DFT results

Compound & Symmetry & Case & Functional & Surface energy γ [J/m2] \\
\hline
calcium zinc selenide CaZn3Se4 & Amm2 & (010)-oriented surface, 10.1 Å thick film & PBE & 0.88 \\